DFT results

Compound & Space group & Case & Method & Remark & ε$_⊥$ (normal to the (001) plane) [%] \\
\hline
WMoCuAl5 & P4/mmm & -1.6% biaxial strain in the (001) plane & DFT (PBE) & doubtful & 0.662 \\
Sn2Si3Ge5 & I-4m2 & -1.2% biaxial strain in the (001) plane & DFT (PBEsol) & - & 0.967 \\
NiGa$_2$Se$_4$ & I$\bar{4}$2m & (001) in-plane biaxial strain of +0.5% & DFT (PBE) & - & -0.502 \\
neodymium copper oxide (Nd$_2$CuO$_4$) & I4/mmm & (001) in-plane biaxial strain of -0.75% & DFT (PBEsol) & - & 0.468 \\
CoPtAl2 & P4/mmm & +1% biaxial strain in the (001) plane & DFT (PBE) & - & -1.175 \\
tetragonal calcium titanium trioxide perovskite & - & (001) in-plane biaxial strain of +1% & DFT (PBE) & - & -0.621 \\
Ti$_3$MoRuCo & P4mm & (001) in-plane biaxial strain of +1% & DFT (PBE) & - & -0.673 \\
matlockite-type BaFCl & P4/nmm & +2.4% biaxial strain in the (001) plane & DFT (PBE) & - & -2.643 \\
TiVO4 & I41md & +0.75% biaxial strain in the (001) plane & DFT (PBEsol) & - & -0.561 \\
tetragonal cerium copper germanide (CeCu₂Ge₂) & I4/mmm & ε_biax = +2.25% in the (001) plane & DFT (PBE) & - & -2.287 \\
HfZrGe$_2$O$_8$ & I$\bar{4}$ & (001) in-plane biaxial strain of -1.5% & DFT (PBE) & - & 1.367 \\
C11b HfPd$_2$ & - & (001) in-plane biaxial strain of +0.8% & DFT (PBE) & - & -0.747 \\
Sr$_2$TiRuO$_6$ & I4/m & (001) in-plane biaxial strain of -0.5% & DFT (PBE) & - & 0.372 \\
Hf$_4$N$_3$ & I4/mmm & (001) in-plane biaxial strain of +0.5% & DFT (r2SCAN) & - & -0.342 \\
BaSrZr$_2$O$_6$ & P4/mmm & (001) in-plane biaxial strain of +3% & DFT (r2SCAN) & - & -1.338 \\
V$_2$Al & P4$_2$/mnm & (001) in-plane biaxial strain of -2.4% & DFT (PBE) & - & 1.981 \\
InGa$_2$B$_2$P$_5$ & I$\bar{4}$m2 & (001) in-plane biaxial strain of +1% & DFT (PBEsol) & - & -0.749 \\
In$_2$BAlN$_4$ & I$\bar{4}$ & (001) in-plane biaxial strain of +2% & DFT (PBEsol) & - & -2.591 \\
rutile titanium(IV) oxide & P4$_2$/mnm & (001) in-plane biaxial strain of -0.5% & DFT (PBEsol) & - & 0.339 \\
HfZr$_3$O$_8$ & P$\bar{4}$m2 & (001) in-plane biaxial strain of -0.8% & DFT (PBEsol) & - & 0.356 \\
Sr$_2$HfTiO$_6$ & P4/mmm & (001) in-plane biaxial strain of +3% & DFT (PBEsol) & - & -1.337 \\
T2-Mo$_5$B$_2$Si & - & (001) in-plane biaxial strain of +1.2% & DFT (r2SCAN) & - & -1.100 \\
tungstia (WO$_3$) & P4/nmm & (001) in-plane biaxial strain of -2% & DFT (PBEsol) & - & 2.039 \\
MnFe7B4 & Cmm2 & +2.4% biaxial strain in the (001) plane & DFT (PBEsol) & - & -1.363 \\
Al$_4$PSbAs$_2$ & I$\bar{4}$ & (001) in-plane biaxial strain of +1.6% & DFT (PBEsol) & - & -1.676 \\
Sr$_3$CuFe$_2$O$_6$ & P4/mmm & (001) in-plane biaxial strain of -0.8% & DFT (PBEsol) & - & 0.740 \\
dicobalt boride (Co$_2$B) & I4/mcm & (001) in-plane biaxial strain of -1.5% & DFT (PBE) & - & 1.681 \\
Mg$_5$Cd$_2$O$_7$ & I4/mmm & (001) in-plane biaxial strain of +1.5% & DFT (PBE) & - & -1.272 \\
BaCuRuAs$_2$ & I$\bar{4}$m2 & (001) in-plane biaxial strain of +1% & DFT (r2SCAN) & - & -1.179 \\
Na$_3$Cu$_5$O$_4$ & Cm & (001) in-plane biaxial strain of -0.8% & DFT (PBEsol) & doubtful & 1.036 \\
Hf$_2$NiCu & Amm2 & (001) in-plane biaxial strain of +0.5% & DFT (PBEsol) & doubtful & -0.526 \\
lead zirconate titanate 50/50 (Pb$_2$ZrTiO$_6$) & I4/m & (001) in-plane biaxial strain of -1.2% & DFT (PBEsol) & - & 0.977 \\